Calculated properties

## amorphous InGaZnO4, In atom (bonded to 5 O; to 6 O without the defect; 3.60 Å from the defect) at an O vacancy (charge +2; the missing O was bonded to 2 In and 2 Zn; nearest metals Zn at 2.2 Å, In at 2.4 Å, In at 2.4 Å, Ga at 3.0 Å and Zn at 3.5 Å)
LAK on r²SCAN geometries results
remark: such values missed their lab check, which had only other elements; a learned potential made the glass; includes a lasting rearrangement of the glass
¹¹⁵In quadrupolar coupling constant C_Q: 236 MHz